ordered MgSnAs₁.₅P₀.₅ [C2]; HSE06 with spin-orbit coupling; Eg,dir − Eg (HSE06+SOC): 0.00 eV; spin–orbit lowering of the HSE06 gap Eg: 0.06 eV